We ran r2SCAN meta-GGA on Pb_Al in Al7BN8 (Cm, #8) (ordered compound, not a random alloy, Wyckoff site 4b, 4 × N at d_avg = 1.90 Å) and found that its QTAIM charge of the Pb atom with the defect in the +1 charge state is 1.60 e, its QTAIM charge of the Pb atom with the defect in the 0 charge state is 1.20 e and its QTAIM charge of the Pb atom with the defect in the -1 charge state is 0.94 e.
When Pb_Mo in 2H-molybdenum diselenide is calculated with r²SCAN+rVV10, the QTAIM charge of the Pb atom with the defect in the +1 charge state is 0.96 e, the QTAIM charge of the Pb atom with the defect in the 0 charge state is 0.96 e, the QTAIM charge of the Pb atom with the defect in the -1 charge state is 0.96 e and the QTAIM charge of the Pb atom with the defect in the -2 charge state is 0.94 e.